bare Mo(110) slab, surface Mo atom (bonded to H and 10 Mo, and to Si of the adsorbate; 0.1 Å above the adsorbate-free surface's top heavy atom; one of 6 alike) beside intact adsorbed trisilylamine, coverage = 0.89/nm2
functional: r2SCAN on r2SCAN+rVV10 geometries
remark: partly dissociated, with a bond stretched by over 18%; at best metastable, as a reacted form is lower
Bader charge of Mo (ground state): 0.16 e
Bader charge of Mo (with the core hole, counting its charge): -0.33 e
range of the initial-state Mo 3d5/2 shifts over the like atoms (highest less lowest): 0.21 eV